DFT results

| Compound | Case | Theory | Remark | Average N-Al back-bond ICOHP before surface modification (bonds that stay intact, surface N that receives 1 added H) [eV] | Average N-Al back-bond ICOHP after surface modification (unbroken bonds, surface N with 1 added H) [eV] |
|---|---|---|---|---|---|
| (0001)-oriented AlN with OH (θ = 0.75) and H<sub>2</sub>O (θ = 0.25) preadsorbed on separate top Al atoms, plus HCl adsorbed at an areal density of 8.0 × 10¹⁴ cm⁻² | 1.00 nm² supercell | r2SCAN+rVV10 | a rebuilt layer, which a real surface needn't reach; from a provisional projection; the polar slab has an unscreened field; the starting surface has a lower form | -5.73 | -5.81 |